Simulation summary

PBE0-D3(BJ) gives the gas-phase reaction Zr(NiPr2)(OMe)3 → Zr(OMe)3 + NiPr2 (remark: not checked against measurements) a bond dissociation enthalpy at 298 K of 340.8 kJ/mol and a reaction entropy at 298 K and 1 bar of 193 J/(mol K).
LDA predicts that a parallel bilayer of H-MoTe2 sliding from AbA BcB to AbA CaC stacking (at +1% biaxial strain, sites lettered from the bottom, anions in capitals) (remark: not checked against measurements) has a single-layer 2D elastic constant C11 of 89.2 N/m and a single-layer 2D elastic constant C12 of 19.3 N/m.
r2SCAN predicts that an In atom (bonded to 4 O and 1 H; to 5 O without the defect; 2.00 Å from the defect) at an O vacancy holding one H (charge +1; as H on metal; the missing O was bonded to 2 In and 1 Ga; nearest metals Ga at 1.9 Å, In at 2.1 Å, In at 2.7 Å, In at 3.5 Å and In at 3.6 Å) in amorphous form of InGaZnO₄ (remark: not checked against measurements; a learned potential made the glass; without the cell's charged background, about 0.2 eV higher per unit of positive charge; with the core hole its sign may differ) has an In 1s binding energy shift without final-state effects, relative to the In average in the defect-free film of 0.31 eV and an In 1s binding energy shift in the initial-state approximation, relative to the same atom without the defect of 0.54 eV.
rev-vdW-DF2 predicts that Ru(hfac)(CO)2 adsorbed on Ru(0001) (hfac: hexafluoroacetylacetonate) has a r_max(C–C), adsorbate-internal bonds of 1.53 Å and a longest C-F bond length in the adsorbate of 1.37 Å.
r2SCAN+rVV10 predicts that the layered Ruddlesden-Popper perovskite Sr₃Ti₂O₇ (coherently strained (001) film, biaxial ε∥ = +0.5%, I4/mmm symmetry) (remark: not checked against measurements) has a strain energy relative to the unstrained cell of 7.7 meV per formula unit and an average in-plane stress (tensile positive) of 1.6 GPa.
HSE06 gives Si_i (within the layer) in free-standing single-layer MoSi₂N₄ a ground-state charge for electron chemical potential at midgap of 0.00 e, a highest accessible stable charge state q of 1 e and a minimum stable charge state of 0.00 e.
transition-state theory on PBE0-D3(BJ)//ωB97M-V predicts that the gas-phase reaction IrCl3 + H2 → IrHCl2 + HCl (remark: not checked against measurements; oxidative addition wasn't searched) has a log10 of the effective first-order rate constant in s⁻¹ for 100 Pa of coreactant at 200 °C of 2.1, a log10 of the effective first-order rate constant in s⁻¹ for 100 Pa of coreactant at 300 °C of 2.5 and a log10 of the effective first-order rate constant in s⁻¹ for 100 Pa of coreactant at 400 °C of 2.9.
transition-state theory on optB88-vdW//r2SCAN+rVV10 predicts that the reaction O-H* + SiMe2Cl2 → O-SiMe2Cl* + HCl (SiMe2Cl2 = dichlorodimethylsilane) on amorphous SiO₂ with 4.1×10¹⁴ OH/cm² (1.45 nm² surface unit cell, gas-phase pressure of 10 Pa) (remark: r2SCAN+rVV10 missed its lab check on sticking probabilities; one patch of a glass that a learned potential made; the reference surface relaxed to a lower form; the slab has a lower form) has a log10 of the reverse rate constant in s⁻¹ at 250 °C of 1.5 and a decadic logarithm of the reaction probability per incident molecule at 250 °C of -7.5.
HSE06 predicts that a Cᵢ center in 4H-SiC in P6₃mc, hexagonal (4H polytype, charge 0, spin 1, about Cs symmetry, nucleus: Si with 4 C at 1.78 to 1.88 Å, 2.56 Å from the atom with the most spin) (remark: the isotropic part lacks core polarization) has a weakest principal silicon-29 hyperfine coupling of -41.2 MHz, an intermediate-magnitude principal value of the ²⁹Si hyperfine tensor of -44.0 MHz and a largest-magnitude principal component of A(²⁹Si) of -53.0 MHz.
r2SCAN predicts that wurtzite Zn₀.₆₇Mg₀.₃₃O in which Na replaces 4.17% of the cations and 2.08% of the O sites are left vacant for charge compensation (zero stress, one Zn₃₀Mg₁₆Na₂O₄₇ special quasirandom structure (SQS)) (remark: the same calculation in HSE06 missed its lab check) has a computed electronic band gap (counting any defect levels) of 1.91 eV.
transition-state theory on ωB97M-V//PBE0-D3(BJ) gives the gas-phase reaction Ga(vinyl)3 → GaH(vinyl)2 + C2H2 (remark: not checked against measurements) a log10 of the high-pressure-limit rate constant in s⁻¹ at 200 °C of -11.0, a log10 of the high-pressure-limit rate constant in s⁻¹ at 300 °C of -6.6 and a log10 of the high-pressure-limit rate constant in s⁻¹ at 400 °C of -3.4.
r2SCAN+rVV10 gives a free-standing (101) film of 8 cation layers cut from polar orthorhombic (Pca21) HfO2 (polar axis c, with 1 × (O²⁻ added on the positive face and O²⁻ taken off on the negative face) per 36 Å² cell) (remark: not checked against measurements) a mean Bader charge of the cations in cation layer 7 from the face the polarization points toward of 2.64 e and a mean Bader charge of the cations in cation layer 8 from the face the polarization points toward of 2.57 e.
B2GP-PLYP-D3(BJ)//ωB97X-D3(BJ) predicts that dissociative electron ionisation of an isolated CrBr₂ molecule into CrBr⁺, atomic bromine and 2 outgoing electrons (remark: not checked against measurements) has a thermochemical onset at 0 K of 11.34 eV.
DD-PBE0 on r2SCAN geometries gives an extra Zn atom in phosphosilicate glass with one P to eight Si (in the 0 charge state, mean over the most stable site of each cell) (remark: not checked against measurements; the glass is a bond-switching model) a solution energy with a gas-phase Zn atom as reference of -0.12 eV.
a mean-field microkinetic model on optB88-vdW//rev-vdW-DF2 (worse than guessing on published processes) predicts that thermal ALD of Ni2Si on Ni-terminated δ-Ni2Si(100) (axes b < a < c) from Ni(dmap)2, then Si2H6 (doses: 10 Pa for 2 s then 100 Pa for 10 s, with 5 s purges, dmap: 1-dimethylamino-2-propoxide) (remark: this model missed its lab check; growth from the precursor alone may be false; the model has no sink for the precursor's carbon, so any that stays limits growth; saturation is unsure, as dense layers rebuild the surface; no growth of Ni2Si, with solid SiO2 favoured; that may be false, as this functional puts deposition too far uphill; not yet steady) has a net per-cycle Ni growth at 200 °C of 0.013 atoms/nm² and a net per-cycle Si growth at 200 °C of 0.026 atoms/nm².
transition-state theory on rev-vdW-DF2//r2SCAN+rVV10 predicts that MoO2Cl2 adsorbed on bare TiN(100) slab (supercell area of 1.16 nm²) (remark: not checked against measurements) has an Arrhenius E_des for intact molecular desorption at 250 °C of 4.06 eV, a log10 of the rate coefficient for molecular desorption in s⁻¹ at 150 °C of -29.5, a log10 of the rate coefficient for molecular desorption in s⁻¹ at 250 °C of -20.3, a log10 of the rate coefficient for molecular desorption in s⁻¹ at 350 °C of -14.0 and a log10 of the rate coefficient for molecular desorption in s⁻¹ at 450 °C of -9.5.
PBEsol predicts that NbNiGe in Pnma, orthorhombic (r2SCAN-optimized geometry with lattice parameters b < a < c) has a ρ₀λ product along a (constant mean free path approximation) of 13.4 ×10⁻¹⁶ Ω m², a b-axis ρ₀λ figure of merit in the constant-mean-free-path approximation of 28.5 ×10⁻¹⁶ Ω m², a ρλ along the c axis at constant λ of 20.9 ×10⁻¹⁶ Ω m² and a ρλ (constant λ, from direction-averaged σ) of 19.1 ×10⁻¹⁶ Ω m².
r2SCAN predicts that a Zn atom (bonded to 5 O; to 4 O without the defect; 2.51 Å from the defect) at an O vacancy holding two H (charge +2; as one H on metal and a hydroxyl; the missing O was bonded to 1 Ga and 3 Zn; nearest metals Ga at 1.9 Å, Zn at 1.9 Å, Zn at 2.1 Å, Zn at 2.8 Å and Zn at 3.3 Å) in a-Ga-Zn-O (cation ratio Ga:Zn = 1:2) (remark: not checked against measurements; a learned potential made the glass; without the cell's charged background, about 0.2 eV higher per unit of positive charge; with the core hole its sign may differ) has a Zn 1s binding energy shift without final-state effects, relative to the Zn average in the defect-free film of 0.07 eV and a Zn 1s binding energy shift in the initial-state approximation, relative to the same atom without the defect of -0.23 eV.
CCSD(T)//PBE0-D3(BJ) predicts that the gas-phase reaction Mo(CO)6 → Mo(CO)5 + CO has a bond dissociation enthalpy at 298 K of 159.4 kJ/mol.
PBE0-D3(BJ)//ωB97X-D3(BJ) gives the gas-phase dissociative electron attachment e⁻ + PH(NMe2) → PH⁻ + NMe2 (remark: not checked against measurements) a thermochemical onset at 0 K of 1.92 eV.
PBE0-D3(BJ)//ωB97X-D3(BJ) predicts that gas-phase dissociative attachment (e + Mo(CO)₂(NO) → NO⁻ + Mo(CO)₂) (remark: not checked against measurements; a ground state's spin is unsure) has a thermochemical onset at 0 K of 2.63 eV.
HSE06 predicts that Sb on Sn's site beside a vacancy of S in free-standing monolayer 1T-SnS2 (remark: a lower bound, as the guest's own compounds aren't counted; not checked against measurements) has a neutral defect formation energy under Sn-rich conditions, with μ_Sb referenced to solid Sb of 1.70 eV and a neutral defect formation energy under S-rich conditions, with μ_Sb referenced to solid Sb of 1.02 eV.
RPBE on rescaled rev-vdW-DF2 geometries predicts that Mo in place of one Si atom 4.6 Å below the Si-terminated NiSi2(111) surface (Mo relaxes off the site) (remark: the same calculation in rev-vdW-DF2 missed its lab check on pure metals) has a Mo_Si defect formation energy with chemical potentials from solid Mo and solid Si of 0.67 eV.
ωB97M-V/C-PCM//B3LYP-D4 gives the aqueous cleavage of the Si-O bond of Si(OH)2-O in the ring Si(OH)2O(SiH2O) (a cluster model of strained SiO2) by water (helped by H3PO4) (3 further explicit waters, etchant at 1 mol/L, associative path) (remark: this method missed its lab check) a ΔG of the reactant complex vs. separated reactants (25 °C) of 22.5 kJ/mol, a relative Gibbs energy of TS1 (Si-O formation, 25 °C, separated reactants taken as zero) of 29.5 kJ/mol, a free energy of the adduct intermediate relative to the isolated reactants at 25 °C of 28.9 kJ/mol and a Gibbs energy ΔG of the post-reactive complex relative to the reactants at infinite separation (25 °C) of -86.1 kJ/mol.